Calculated properties

MgY2Te4 (R-3m, rhombohedral)
functional: LDA
mean electron effective mass: 0.43 electron masses

Ag2ZnSiS2Se2 (Fmm2, orthorhombic)
functional: r2SCAN+rVV10
mean electron effective mass: 0.17 electron masses

Ca2ZnO3 (Pnma)
functional: r²SCAN
mean electron effective mass: 0.39 electron masses

PN2Cl5 (P1, triclinic)
functional: rev-vdW-DF2
mean electron effective mass: 2.54 electron masses

Pb2CdS3 (P-3m1, trigonal)
functional: TASK
mean electron effective mass: 0.28 electron masses

Cu2MgGeSe4 (I-4, tetragonal)
functional: r²SCAN
mean electron effective mass: 0.10 electron masses

MgGa2Se2Te2 (C2, monoclinic)
functional: GGA-PBEsol
mean electron effective mass: 0.17 electron masses

Lu2NbBiO8 (C2)
functional: r²SCAN
mean electron effective mass: 1.31 electron masses

Ga4Al3Sb4As3 (R3m, rhombohedral)
functional: TASK
mean electron effective mass: 0.09 electron masses

Na2GeMoN4 (I-4, tetragonal)
functional: r2SCAN+D3(BJ)-ATM
mean electron effective mass: 0.68 electron masses

Cu6SnWSeS7 (R3m, rhombohedral)
functional: GGA-PBEsol
mean electron effective mass: 0.11 electron masses

Be2Ge2PAs3 (C2)
functional: r²SCAN
mean electron effective mass: 0.32 electron masses

BaPdH6 (R-3m, rhombohedral)
functional: HLE17
mean electron effective mass: 0.48 electron masses

Cd3Zn2S4Se (R3m, rhombohedral)
functional: WC
mean electron effective mass: 0.10 electron masses

Ba2ZrS2Te2 (I4/mmm, tetragonal)
functional: r²SCAN
remark: doubtful: the gap is so narrow that the bands may be inverted
mean electron effective mass: 0.30 electron masses

Pb3Zr2HfO9 (P3m1, trigonal)
functional: GGA-PBEsol
mean electron effective mass: 0.35 electron masses

CdZn3SeS3 (Amm2)
functional: r²SCAN
mean electron effective mass: 0.17 electron masses

Rb4KAgTe2H2 (I4/mmm, tetragonal)
functional: vdW-DF2
mean electron effective mass: 0.32 electron masses

Cs3KS2 (P-4m2)
functional: r²SCAN
mean electron effective mass: 0.37 electron masses

Rb2CaMgF6 (Fm-3m)
functional: M11-L
mean electron effective mass: 0.50 electron masses

AgZnAlTe3 (Cm, monoclinic)
functional: PBEsol+U
mean electron effective mass: 0.10 electron masses

Na3SeO4H (P-43m, cubic)
functional: r2SCAN+D4
mean electron effective mass: 0.96 electron masses

Sc3InAlN5 (I4mm, tetragonal)
functional: GGA-PBEsol
remark: doubtful: the gap is so narrow that the bands may be inverted
mean electron effective mass: 0.24 electron masses

Li2MgSnS4 (P2/m, monoclinic)
functional: r2SCAN+SOC
mean electron effective mass: 0.44 electron masses

LaH2Br (R-3m)
functional: SCAN+rVV10
mean electron effective mass: 2.33 electron masses

CsLi2As (Pmmn)
functional: GGA-PBEsol
mean electron effective mass: 0.22 electron masses

Cd4SSeTe2 (P-42m, tetragonal)
functional: GLLB-SC
mean electron effective mass: 0.10 electron masses

Sr2CaTe3 (P-3m1, trigonal)
functional: GGA-PBEsol
mean electron effective mass: 0.33 electron masses

La2GaFeO6 (R-3)
functional: GGA-PBEsol
remark: not the ground state; doubtful
mean electron effective mass: 3.15 electron masses

LuSc3N4 (P-43m, cubic)
functional: r²SCAN
remark: doubtful
mean electron effective mass: 0.83 electron masses

Rb2Sb2STeSe2 (P1, triclinic)
functional: GGA-PBEsol
mean electron effective mass: 0.41 electron masses

Lu2Ge2O7 (C2/m, monoclinic)
functional: HISS
mean electron effective mass: 0.42 electron masses